Computed values

- Al5Fe3 (space group Cmmm): DFT-PBEsol volume 12.4 Å³ per atom
- Hg5MgTe6 (space group R32): SevenNet-l3i5 (machine-learned potential) volume 36.5 Å³ per atom
- CuIn2BiSe2 (space group I-4m2): DFT-r2SCAN volume 28.9 Å³ per atom
- Zr6Al2BC (space group R-3m): DFT-r2SCAN volume 19.0 Å³ per atom
- AsSSc2 (space group R-3m): MACE-MPA-0 (machine-learned potential) volume 19.2 Å³ per atom
- Hf2InO6Rb (space group P4/mmm): MACE-MPA-0 (machine-learned potential) volume 15.4 Å³ per atom
- Be2STe3Zn2 (space group Pmm2), external pressure of 1 GPa: MACE-MPA-0 (machine-learned potential) volume 23.5 Å³ per atom
- RhCu5 (space group P4/mmm): DFT-r2SCAN volume 12.0 Å³ per atom
- Hf2S5SeZr (space group P3m1): PET-OMAD-S+D3(BJ) (machine-learned potential) volume 20.7 Å³ per atom
- AgCaMg2Si (space group I4mm): DFT-r2SCAN volume 22.1 Å³ per atom
- CdCs2F6Zn (space group P4/mmm), external pressure of 3 GPa: DFT (LDA) volume 14.9 Å³ per atom
- ZnPb4S4Se (space group P1): DFT-PBEsol volume 24.9 Å³ per atom
- H6Rb3Rh (space group Fm-3m): DFT (LDA) volume 15.2 Å³ per atom
- RbMgAgTe2 (space group Cmme): DFT (LDA) volume 31.4 Å³ per atom
- C4H12F4O2Se2Sn2 (space group P-1), external pressure of 4 GPa: r2SCAN+D3(BJ)-ATM volume 9.9 Å³ per atom
- AlInN2 (space group Pca2_1): PET-MAD-S 1.6 (machine-learned potential) volume 12.7 Å³ per atom
- Pt5SbSc (space group P4/mmm), external pressure of 1.5 GPa: DFT-r2SCAN volume 17.2 Å³ per atom
- As2KTlZn2 (space group P-3m1): vdW-DF-cx volume 25.6 Å³ per atom
- CsMgF3 (space group Pm-3m): MACE-MPA-0 (machine-learned potential) volume 15.3 Å³ per atom
- As4Co4Y3 (space group Immm): PET-OMat-S (machine-learned potential) volume 17.1 Å³ per atom
- Ag4GeS6Si (space group Cm), external pressure of 4 GPa: PET-OMat-S+D3(BJ) (machine-learned potential) volume 19.4 Å³ per atom
- BaCaO6Ti2 (space group Pmm2), under biaxial strain of -1.2% in the (100) plane: MACE-MPA-0 (machine-learned potential) volume 12.5 Å³ per atom
- B6Sr (space group Pm-3m), -1.5% [110] uniaxial strain: PET-OMat-S (machine-learned potential) volume 10.5 Å³ per atom
- Ba2Cd2Cu2Te5 (space group C2/m): DFT-PBEsol volume 30.2 Å³ per atom